Simulation summary

Q: What does MACE-MPA-0 (machine-learned potential) give for Hf3Zr2O10 (I4/mmm, #139) ((001) in-plane biaxial strain of +3%)?
A: The strain energy is 35.70 meV/atom and the average in-plane stress (σ_xx + σ_yy)/2 (tensile > 0) is 16.36 GPa.

Task: estimate the r2SCAN meta-GGA result for CoCu (R-3m) (remark: doubtful: it includes the strain energy of another functional's geometry).
Answer: ΔE (vs. P2/m phase) -16.63 meV/atom

Q: What does r2SCAN meta-GGA give for ZrTi3O8 (P-4m2) (-2.4% biaxial strain in the (110) plane)?
A: The atomic volume is 11.9 A^3/atom.

Task: estimate the DFT (PBEsol) result for ScCu2InO4 (P-3m1, #164).
Answer: direction-averaged hole mass m_h (harmonic mean) 2.851 m_0

Task: estimate the SevenNet-0 (machine-learned potential) result for Sr2PbNbO6 (P4/mmm, #123).
Answer: formation energy from the elements -2.26 eV atom⁻¹

Q: What does DFT (PBEsol) give for LaPd2Al3 (P6/mmm)?
A: The C33 is 215.4 GPa, the C44 is 59.72 GPa, the isotropic Poisson ratio (VRH) is 0.285, the isotropic aggregate V_P is 5.409 km s⁻¹, the v_t (polycrystal) is 2.965 km s⁻¹ and the θ_D^el is 374.1 K.

Task: estimate the PET-OMat-S+D3(BJ) (machine-learned potential) result for Al2AsSb (R3m, #160) (+3% shear deformation between [1-100] and [0001]).
Answer: wavenumber of the lowest-lying optical phonon at the Brillouin zone centre (negative if imaginary) 53.57 cm-1

Task: estimate the MACE-MPA-0 (machine-learned potential) result for A-type Y2O3 (+3% (11-20) biaxial strain, out-of-plane dimension fixed).
Answer: strain energy 21.81 meV/atom and average in-plane stress (σ_xx + σ_yy)/2 (tensile > 0) 7.849 GPa

Task: estimate the DFT (PBEsol) result for NaBiS2 (I41/amd) (-2% biaxial strain in the (001) plane).
Answer: electron band mass 0.14 m_0

Q: What does RPBE give for ScTaSbP (P-6m2, #187) (ordering with P-6m2 symmetry, 35% of pairs unlike)?
A: The density of states N(E) averaged over approximately E_F ± 0.4 eV is 0.393 states/eV per atom.

Q: What does DFT (PBE) give for W2MoO9 (Cmmm)?
A: The atomic volume is 15.2 A^3/atom.

Q: What does DFT (PBE) give for YLuAl2O6 (P-3m1, #164)?
A: The atomic volume is 11.6 A^3/atom.